## Ti$_{2}$Si$_{3}$C$_{5}$ (P3m1)
PBEsol+DMFT results
highest long-lived on-site d-electron moment in the paramagnetic (PM) phase: 0.000 Bohr magnetons
maximum short-time (τ = 0) d-shell moment: 1.463 Bohr magnetons

## BaTcN$_{3}$ (Cmcm)
PBEsol+DMFT results
highest long-lived on-site d-electron moment in the paramagnetic (PM) phase: 0.135 Bohr magnetons
maximum short-time (τ = 0) d-shell moment: 1.711 Bohr magnetons
mass enhancement m*/m: 1.105

## SrCo$_{2}$Ge$_{2}$ (I4/mmm)
PBEsol+DMFT results
highest long-lived on-site d-electron moment in the paramagnetic (PM) phase: 0.143 Bohr magnetons
maximum short-time (τ = 0) d-shell moment: 1.400 Bohr magnetons
mass enhancement m*/m: 1.290

## C54 titanium digermanide (Fddd)
PBEsol+DMFT results
highest long-lived on-site d-electron moment in the paramagnetic (PM) phase: 0.067 Bohr magnetons
maximum short-time (τ = 0) d-shell moment: 1.637 Bohr magnetons
mass enhancement m*/m: 1.113

## 1T-VS2 (P-3m1)
PBEsol+DMFT results
highest long-lived on-site d-electron moment in the paramagnetic (PM) phase: 0.455 Bohr magnetons
maximum short-time (τ = 0) d-shell moment: 1.837 Bohr magnetons
mass enhancement m*/m: 1.442

## Ru3Ge2 (P-3m1)
PBEsol+DMFT results
highest long-lived on-site d-electron moment in the paramagnetic (PM) phase: 0.328 Bohr magnetons
maximum short-time (τ = 0) d-shell moment: 1.512 Bohr magnetons
mass enhancement m*/m: 1.305

## Ru$_{2}$Ni$_{3}$Ag (P4/mmm), cell parameters taken from Fe$_{2}$Ni$_{3}$Ag
PBEsol+DMFT results
highest long-lived on-site d-electron moment in the paramagnetic (PM) phase: 0.192 Bohr magnetons
maximum short-time (τ = 0) d-shell moment: 1.566 Bohr magnetons
mass enhancement m*/m: 1.412

## Hf$_{2}$NiAl$_{3}$ (R$\bar{3}$m)
PBEsol+DMFT results
highest long-lived on-site d-electron moment in the paramagnetic (PM) phase: 0.070 Bohr magnetons
maximum short-time (τ = 0) d-shell moment: 1.021 Bohr magnetons
mass enhancement m*/m: 1.061